Calculations on a two-dimensional crystal of MgGeSe3 with PBEsol (remark: doubtful) yield a work function of 6.41 eV.
Calculations on Cd6S5Se (P3m1) (+0.8% biaxial strain in the (10-10) plane) with HSE06@PBE yield a computed smallest direct gap of 1.617 eV.
With PBE+D3(BJ), we obtain for V2SSe3 (P3m1) (-2% biaxial strain parallel to (0001)) a density of states within about 0.2 eV of the Fermi level of 0.459 states/eV per atom, a spin polarisation near the Fermi level of -11.33 %, a largest spin moment on one atom of 0.727 μB, an energy relative to the unstrained cell of 9.192 meV/atom and a mean in-plane stress, positive in tension of -3.866 GPa.
Calculations on CdMnTe2 (Cm) (under uniaxial strain of +3.6% in the [010] direction, other dimensions fixed) with PBEsol yield a magnetic moment of 0.00 μB per atom.